First-principles data

[r²SCAN+rVV10 shifted to the HSE06 gap] ordered Rb0.5Li0.5LaS2 (Cmcm, no. 63): refractive index at 589 nm (along a) = 2.33, refractive index at 589 nm (along b) = 2.28, refractive index at 589 nm (along c) = 2.32
[r2SCAN] AgGeTaO5 (C2/c, no. 15): elastic constant (C46) = 1.7 GPa
[r²SCAN+U] In3MoO7 (P21): elastic constant (C44) = 78.6 GPa, elastic constant (C55) = 75.6 GPa, elastic constant (C66) = 69.2 GPa, elastic constant (C15) = -15.1 GPa, elastic constant (C25) = 16.6 GPa, elastic constant (C35) = -1.7 GPa
[r2SCAN] In4Ag2PdLa (R-3m, no. 166): reflectance (450 nm) = 57 %, reflectance (550 nm) = 58 %, reflectance (633 nm) = 60 %, reflectance (650 nm) = 59 %
[r2SCAN] Cr3CAs (Cmcm): field gradient Vzz (C) = -1.32 ×10²¹ V/m², field gradient's asymmetry (C) = 0.10, field gradient Vzz (As) = -2.07 ×10²¹ V/m², field gradient's asymmetry (As) = 0.90, quadrupole coupling size (As) = 15.6 MHz, highest NQR line (As) = 8.78 MHz
[GW (G0W0 from HSE06)] HgCdTeSe (R3m): computed band gap = 0.59 eV
[r2SCAN] La3CoSn3 (C2/m): resistivity times mean free path along worst axis = 122 ×10⁻¹⁶ Ω m²
[r2SCAN] La3Pd2In3 (C2/m): resistivity times mean free path along worst axis = 39.1 ×10⁻¹⁶ Ω m²